Computed values

Compound	Space group	System	Method	Remark	Result
BaSnF6	Fm-3m	-1.6% biaxial strain in the (111) plane	B3LYP	-	calculated lowest direct bandgap 8.298 eV
WMo<sub>2</sub>Ni<sub>2</sub>	No. 107	under uniaxial strain of -0.8% in the [001] direction	EAM (force field)	doubtful: it relaxed to a cell whose proportions differ from the given one's by over 8%	strain energy per atom 0.496 meV/atom; stress along the uniaxial loading direction (positive for tension) -1.411 GPa
ordered Si<sub>0.5</sub>Ge<sub>0.5</sub>	No. 51	-	HSE06	-	cell volume per atom 21.3 Å³/atom
BaMgAg<sub>2</sub>V<sub>2</sub>O<sub>8</sub>	No. 147	-	PBEsol	-	calculated electronic band gap 2.77 eV